{"compound": "bare Mo(110)", "system": "Al atom (bonded to 3 C, and to 3 Mo of the surface) of intact adsorbed AlEt3, coverage 0.89 per nm²", "method": "r²SCAN+rVV10", "remark": "at best metastable, as a reacted form is lower", "shortest Al–C bond length [Å]": 2.01, "length of the longest aluminum–carbon bond [Å]": 2.03, "shortest Al–Mo bond length to the surface [Å]": 2.69, "longest adsorbate–surface Al–Mo bond [Å]": 2.74, "height relative to the topmost heavy atom of the surface before adsorption [Å]": 2.2}
{"compound": "clean NiSi(010) slab (Miller indices referred to the Pnma cell with b shortest)", "system": "Al atom (bonded to 3 C, and to 2 Ni of the surface) of intact adsorbed AlEt3, surface coverage 0.89 nm⁻²", "method": "r²SCAN+rVV10", "remark": "the thin slab distorts; the surface is metastable, as it has a lower form; at best metastable, as a reacted form is lower", "shortest Al–C bond length [Å]": 1.98, "length of the longest aluminum–carbon bond [Å]": 2.21, "shortest Al–Ni bond length to the surface [Å]": 2.45, "longest adsorbate–surface Al–Ni bond [Å]": 2.59, "height relative to the topmost heavy atom of the surface before adsorption [Å]": 2.3}
{"compound": "F-covered AlN(0001) (3 F per 4 topmost Al)", "system": "Al atom (in C2H6Al; bonded to 2 C, and to 2 F of the surface) of reacted AlMe2Cl (split into C2H6Al (on Al and F) and Cl (on Al)), surface coverage 1.00 nm⁻²", "method": "r²SCAN+rVV10", "remark": "the slab has an unscreened polarization field; other products may be lower", "shortest Al–C bond length [Å]": 1.90, "length of the longest aluminum–carbon bond [Å]": 2.02, "distance from adsorbate Al to the bonded surface F atom [Å]": 1.77, "height relative to the topmost heavy atom of the surface before adsorption [Å]": 0.9}
{"compound": "OH-terminated amorphous InGaZnO4 (6.9 OH nm⁻²)", "system": "Al atom (in C2H6Al; bonded to 2 C, and to 2 O of the surface) of reacted AlMe3 (split into C2H6Al (on O) and CH3 (on Ga)), surface coverage 0.86 nm⁻²", "method": "r²SCAN+rVV10", "remark": "one small patch, and a learned potential made the glass; the surface is metastable, as it has a lower form; other products may be lower", "shortest Al–C bond length [Å]": 1.97, "length of the longest aluminum–carbon bond [Å]": 1.99, "shortest Al–O bond length to the surface [Å]": 1.78, "longest adsorbate–surface Al–O bond [Å]": 1.86, "height relative to the topmost heavy atom of the surface before adsorption [Å]": 0.4}
{"compound": "α-quartz SiO2(0001) with 9.7 geminal silanols per nm²", "system": "Al atom (bonded to 3 C, and to O of the surface) of intact adsorbed AlMe3, coverage 0.70 per nm²", "method": "r²SCAN+rVV10", "shortest Al–C bond length [Å]": 1.96, "length of the longest aluminum–carbon bond [Å]": 2.00, "distance from adsorbate Al to the bonded surface O atom [Å]": 2.00, "height relative to the topmost heavy atom of the surface before adsorption [Å]": 1.8}